## TaIr (space group Pmma)
PBEsol results
remark: not checked against measurements; the lattice has imaginary phonons at 295 K in one or more functionals
(ħω_p,a)²: 20.7 eV²
squared Drude plasma frequency (ħω_p)² along b: 40.5 eV²
squared Drude plasma frequency (ħω_p)² along c: 30.0 eV²

## InPd2 (space group Pnma, No. 62)
RPBE results
remark: not checked against measurements
(ħω_p,a)²: 11.0 eV²
squared Drude plasma frequency (ħω_p)² along b: 24.2 eV²
squared Drude plasma frequency (ħω_p)² along c: 35.9 eV²